Task: estimate the LDA result for AgGaSe2O8 (C2/m) (+3.6% uniaxial strain along [001], other dimensions held) (remark: doubtful).
Answer: hole mass (harmonic mean over directions) 3.342 m_e

Task: estimate the r2SCAN result for NaBeSb (sodium beryllium antimonide) (P4/nmm).
Answer: hole mass (harmonic mean over directions) 0.248 m_e